First-principles data

With r2SCAN+D4, we obtain for BiZnO2F (P4mm) a total magnetic moment per atom of 0.00 μB per atom. Calculations on NaSb3O8 (P2_1/c) with DFT (r2SCAN) yield a formation energy of -1.60 eV/atom.